| Compound | Case | Functional | Remark | +2/+1 trap level above the valence band edge of 4H-SiC [eV] |
|---|---|---|---|---|
| an O vacancy near the interface of nitrided SiO2 on the polar faces of 4H-SiC | 3.9 Å into the amorphous SiO2 from interface 1, the Si face, (0001), of 4H-SiC against nitrided SiO2, at a site bonded to 2 Si | r²SCAN | one site in one model; a metastable level in HSE06; not converged with the cell's size; the same calculation in HSE06 missed its lab check | 0.35 |